Computed values

Calculations on Li2TaNbO6 in R3, rhombohedral (+2% uniaxial strain along [0001]) with HSE06@PBE yield a computed bandgap energy of 5.42 eV.
With PW91, we obtain for hexagonal Ta5Si3 in P63/mcm a computed bandgap energy of 0.00 eV. In the lab, it shows a band gap of 0 eV (hexagonal, metallic, no gap).
Calculations on Al3P2As in Imm2, orthorhombic with DFT (PBE) yield a bulk modulus B0 of 77 GPa.
With DFT (PBE), we obtain for RbPb2PBr2 in P-6m2, hexagonal (+2% biaxial strain in the (0001) plane) (remark: without LO-TO splitting) a top zone-centre optical mode of 180 cm-1.
Calculations on a nanosheet of BiSb5Se2Te7 with LAK yield an electron effective mass m* of 0.14 mₑ.
Calculations on CuAgCl2 in P-4m2, tetragonal with PBE0 yield a computed bandgap energy of 2.79 eV.
Calculations on ordered W0.5Mo0.5 in Cmme, orthorhombic (-0.8% biaxial strain in the (001) plane) with EAM (force field) yield an elastic strain energy of 3.323 meV per atom and an average in-plane stress (tensile positive) of -4.263 GPa.
Calculations on HfTa3C4 in Pm-3m, cubic with DFT-LDA yield an electronic DOS in a window of about ±0.2 eV centered on the Fermi energy of 0.288 states/eV per atom.
Calculations on Sn3SiS8 in Pmmm with SevenNet-0 (machine-learned potential) (remark: doubtful: it relaxed to a cell whose proportions differ from the given one's by over 8%) yield a lowest q = 0 optical phonon frequency ν_opt (minus sign if imaginary) of -206.3 cm-1.
Calculations on Sn2GeSi3N8 in Pm, monoclinic (-2.4% uniaxial strain along [001]) with HSE06@PBE yield a computed bandgap energy of 3.21 eV.
With MACE-MPA-0 (machine-learned potential), we obtain for BaMnS3 in P63/mmc, hexagonal (remark: without LO-TO splitting) a top zone-centre optical mode of 303 cm-1.
With SCAN, we obtain for Fe7Ru in P-6m2, hexagonal (at 8 GPa) (remark: doubtful) a volume per atom of 10.0 Å³/atom.